First-principles data

Formula & System & Functional & Remark & E$_{B}$(Ta 4f7/2) − E$_{B}$(substrate Ta 4f7/2) [eV] & Ta 4f7/2 core-level shift excluding final-state screening, relative to the same line of the substrate [eV] & ΔBE_final(Ta 4f7/2) vs. substrate peak [eV] \\
\hline
bare cubic TaN(100), distorted & surface Ta atom (bonded to 5 N, and to Cl of the adsorbate; 0.6 Å below the adsorbate-free surface's top heavy atom; one of 2 alike) beside reacted SiH2Cl2 (split into ClH2Si (on Ta) and Cl (on Ta)), coverage 0.65 per nm² & r²SCAN ΔSCF on r²SCAN+rVV10 geometries & its lab check passed, but had no case like this; the thin slab distorts; the surface is metastable, as it has a lower form; the slab is probably too thin, so it may be 0.4 eV off; other products may be lower & -0.07 & -0.16 & 0.09 \\